Computed values

formula & system & method & remark & quadrupole coupling C_Q of ²H [MHz] & field-gradient asymmetry η \\
\hline
amorphous In-Ga oxide (In:Ga = 1:2) & H atom (neighbours Ga at 1.68 Å (which has 4 O), Ga at 1.72 Å (4 O); nearest O at 2.47 and 2.51 Å) at an O vacancy with one H 3.6 Å away (charge -1; as H on metal; the missing O was bonded to 1 In and 2 Ga; the metals nearest to the vacant site are In at 1.5 Å, Ga at 1.7 Å, In at 2.5 Å, Ga at 3.0 Å and Ga at 3.3 Å) & LAK on r2SCAN geometries & such values missed their lab check, which had only other elements; a learned potential made the glass; metals trap two of the electrons, and in HSE06 such forms are almost never as stable as charge +1 & 0.091 & 0.19 \\
amorphous gallium-zinc oxide (1:1 Ga:Zn) & H atom (of a hydroxyl; nearest O at 0.983 and 1.71 Å; its O has Ga at 1.86 Å (which has 5 O), Zn at 1.94 Å (4 O)) at interstitial H (charge -1; as a hydroxyl; nearest metals Zn at 2.4 Å, Ga at 2.5 Å, Ga at 2.6 Å, Zn at 2.7 Å and Ga at 3.0 Å) & HSE06 on r2SCAN geometries & such values missed their lab check, which had only other elements; a learned potential made the glass; metals trap two of the electrons; includes a lasting rearrangement of the glass & 0.232 & 0.06 \\
amorphous indium-zinc oxide (1:3 In:Zn) & H atom (neighbours Zn at 1.70 Å (which has 3 O), Zn at 1.89 Å (2 O); nearest O at 2.78 and 2.85 Å) at an O vacancy holding one H (charge -1; as H on metal; the missing O was bonded to 1 In and 3 Zn; nearest metals Zn at 1.5 Å, Zn at 1.9 Å, In at 2.2 Å, Zn at 2.7 Å and Zn at 2.9 Å) & LAK on r2SCAN geometries & such values missed their lab check, which had only other elements; a learned potential made the glass; it may ionize in a larger cell; metals trap two of the electrons, and in HSE06 such forms are almost never as stable as charge +1 & 0.054 & 0.20 \\
amorphous mixed oxide of indium, gallium and zinc in the atomic proportions 1:4:1 & H atom (neighbours Ga at 1.66 Å (which has 5 O), Zn at 1.86 Å (5 O); nearest O at 2.46 and 2.52 Å) at an O vacancy holding two H (charge 0; as two H on metals; the missing O was bonded to 3 Ga and 1 Zn; nearest metals Ga at 1.7 Å, Ga at 2.0 Å, Ga at 2.4 Å, Zn at 2.7 Å and Ga at 3.5 Å) & DFT-r2SCAN & such values missed their lab check, which had only other elements; a learned potential made the glass & 0.044 & 0.71 \\
amorphous mixed oxide of indium, gallium and zinc in the atomic proportions 3:1:1 & H atom (of a hydroxyl; nearest O at 0.979 and 1.76 Å; its O has Zn at 2.05 Å (which has 5 O), In at 2.21 Å (5 O), In at 2.50 Å (7 O)) at interstitial H (charge -1; as a hydroxyl; nearest metals Zn at 2.6 Å, In at 2.9 Å, In at 2.9 Å, Ga at 3.0 Å and In at 3.1 Å) & LAK on r2SCAN geometries & such values missed their lab check, which had only other elements; a learned potential made the glass; it may ionize in a larger cell; metals trap two of the electrons, and in HSE06 such forms are almost never as stable as charge +1 & 0.247 & 0.02 \\
amorphous mixed oxide of indium, gallium and zinc in the atomic proportions 2:1:3 & H atom (neighbours Zn at 1.59 Å (which has 3 O), In at 2.19 Å (5 O); nearest O at 2.51 and 2.69 Å) at an O vacancy holding two H (charge 0; as two H on metals; the missing O was bonded to 1 Ga and 3 Zn; nearest metals Zn at 1.9 Å, Zn at 2.0 Å, Zn at 2.5 Å, Ga at 3.2 Å and Zn at 3.3 Å) & DFT-r2SCAN & such values missed their lab check, which had only other elements; a learned potential made the glass & 0.056 & 0.30 \\
amorphous indium-zinc oxide (1:5 In:Zn) & H atom (of a hydroxyl; nearest O at 1.022 and 1.55 Å; its O has Zn at 1.93 Å (which has 4 O), Zn at 1.93 Å (4 O)) at interstitial H (charge -1; as a hydroxyl; nearest metals Zn at 2.4 Å, Zn at 2.6 Å, Zn at 2.7 Å, Zn at 2.9 Å and Zn at 3.0 Å) & DFT-r2SCAN & such values missed their lab check, which had only other elements; a learned potential made the glass; it may ionize in a larger cell; metals trap two of the electrons, and in HSE06 such forms are almost never as stable as charge +1 & 0.148 & 0.05 \\
amorphous mixed oxide of indium, gallium and zinc in the atomic proportions 2:3:1 & H atom (neighbours Ga at 1.62 Å (which has 3 O), In at 1.98 Å (5 O); nearest O at 2.77 and 2.77 Å) at an O vacancy holding one H (charge +1; as H on metal; the missing O was bonded to 1 In and 2 Ga; nearest metals Ga at 1.8 Å, In at 1.9 Å, Ga at 2.8 Å, Ga at 3.3 Å and Ga at 3.4 Å) & DFT-r2SCAN & such values missed their lab check, which had only other elements; a learned potential made the glass & 0.077 & 0.21 \\
amorphous indium-zinc oxide (2:1 In:Zn) & H atom (of a hydroxyl; nearest O at 1.023 and 1.52 Å; its O has Zn at 2.12 Å (which has 4 O), In at 2.13 Å (5 O), In at 2.25 Å (6 O)) at interstitial H (charge +1; as a hydroxyl; nearest metals In at 2.6 Å, In at 2.7 Å, In at 2.7 Å, Zn at 2.8 Å and In at 2.9 Å) & DFT-r2SCAN & such values missed their lab check, which had only other elements; a learned potential made the glass; includes a lasting rearrangement of the glass & 0.143 & 0.02 \\
amorphous mixed oxide of indium, gallium and zinc in the atomic proportions 1:1:4 & H atom (neighbours Ga at 1.63 Å (which has 3 O), Zn at 1.80 Å (3 O); nearest O at 2.83 and 2.89 Å) at an O vacancy holding two H (charge +2; as one H on metal and a hydroxyl; the missing O was bonded to 1 In, 1 Ga and 2 Zn; nearest metals Ga at 1.9 Å, Zn at 2.0 Å, In at 2.6 Å, Ga at 3.3 Å and Zn at 3.5 Å) & LAK on r2SCAN geometries & such values missed their lab check, which had only other elements; a learned potential made the glass; the structure isn't a minimum in HSE06 & 0.065 & 0.44 \\
amorphous-phase Ga$_2$O$_3$ & H atom (of a hydroxyl; nearest O at 0.978 and 1.98 Å; its O has Ga at 1.83 Å (which has 4 O), Ga at 2.03 Å (6 O)) at interstitial H (charge -1; as a hydroxyl; nearest metals Ga at 2.3 Å, Ga at 2.5 Å, Ga at 2.7 Å, Ga at 2.8 Å and Ga at 3.0 Å) & DFT-r2SCAN & such values missed their lab check, which had only other elements; a learned potential made the glass; metals trap two of the electrons; includes a lasting rearrangement of the glass & 0.251 & 0.12 \\
amorphous mixed oxide of indium, gallium and zinc in the atomic proportions 1:3:6 & H atom (neighbours Ga at 1.58 Å (which has 3 O), Ga at 1.96 Å (4 O); nearest O at 2.42 and 2.56 Å) at interstitial H (charge -1; as H on metal; nearest metals Ga at 1.6 Å, Ga at 2.0 Å, Ga at 2.9 Å, In at 3.0 Å and Zn at 3.3 Å) & HSE06 on r2SCAN geometries & such values missed their lab check, which had only other elements; a learned potential made the glass; usually not the lowest form at this charge & 0.070 & 0.36 \\
amorphous indium-gallium oxide (1:5 In:Ga) & H atom (neighbours Ga at 1.66 Å (which has 4 O), Ga at 2.07 Å (5 O); nearest O at 2.46 and 2.68 Å) at an O vacancy holding two H (charge 0; as two H on metals; the missing O was bonded to 3 Ga; nearest metals Ga at 2.0 Å, Ga at 2.1 Å, Ga at 2.5 Å, Ga at 3.4 Å and In at 3.5 Å) & DFT-r2SCAN & such values missed their lab check, which had only other elements; a learned potential made the glass & 0.049 & 0.48 \\
amorphous indium-zinc oxide (5:1 In:Zn) & H atom (of a hydroxyl; nearest O at 0.974 and 1.77 Å; its O has Zn at 1.97 Å (which has 5 O), In at 2.18 Å (5 O)) at interstitial H (charge -1; as a hydroxyl; nearest metals Zn at 2.5 Å, In at 2.6 Å, In at 2.6 Å, In at 2.7 Å and In at 3.1 Å) & LAK on r2SCAN geometries & such values missed their lab check, which had only other elements; a learned potential made the glass; it may ionize in a larger cell; metals trap two of the electrons, and in HSE06 such forms are almost never as stable as charge +1; includes a lasting rearrangement of the glass & 0.255 & 0.11 \\
amorphous In-Ga oxide (In:Ga = 2:1) & H atom (of a hydroxyl; nearest O at 0.994 and 1.74 Å; its O has Ga at 1.92 Å (which has 4 O), Ga at 2.17 Å (5 O), In at 2.37 Å (6 O)) at interstitial H (charge +1; as a hydroxyl; nearest metals Ga at 2.2 Å, Ga at 2.5 Å, In at 2.7 Å, In at 2.8 Å and Ga at 2.8 Å) & LAK on r2SCAN geometries & such values missed their lab check, which had only other elements; a learned potential made the glass & 0.206 & 0.11 \\
amorphous In-Ga-Zn oxide (In:Ga:Zn = 5:1:6) & H atom (neighbours Zn at 1.64 Å (which has 3 O), In at 2.24 Å (5 O); nearest O at 2.61 and 2.70 Å) at an O vacancy with one H 2.7 Å away (charge -1; as H on metal; the missing O was bonded to 1 In, 1 Ga and 1 Zn; the metals nearest to the vacant site are Ga at 1.6 Å, Zn at 1.7 Å, In at 2.3 Å, Zn at 3.2 Å and Zn at 3.7 Å) & DFT-r2SCAN & such values missed their lab check, which had only other elements; a learned potential made the glass; it may ionize in a larger cell; metals trap two of the electrons, and in HSE06 such forms are almost never as stable as charge +1 & 0.043 & 0.41 \\